## Ca6PdO8 in Fm-3m
r2SCAN shifted to the HSE06 gap results
long-wavelength limit of the optical refractive index n∞: 1.96
high-frequency relative permittivity: 3.85
589 nm refractive index: 2.03
Abbe number: 20
threshold energy for direct absorption of 1 per micrometer: 3.78 eV
calculated absorption onset relative to the band gap: 0.51 eV